DFT results

the learned potential PET-OMATPES, at its own relaxed structure and not DFT's predicts that Mo3NiRu2P3 (#38) has a volume after relaxation with a machine learning potential of 13.12 Å3/atom, an E_f (MLIP energies, MLIP-relaxed geometries) of -0.522 eV per atom and an energy relative to competing phases from a machine-learning potential at its own optimized geometries of 32 meV/atom.

the learned potential PET-MAD, at its own relaxed structure and not DFT's predicts that CuNbS3 (#11) has a volume after relaxation with a machine learning potential of 20.34 Å3/atom, an E_f (MLIP energies, MLIP-relaxed geometries) of -0.851 eV per atom and an energy relative to competing phases from a machine-learning potential at its own optimized geometries of 35 meV/atom.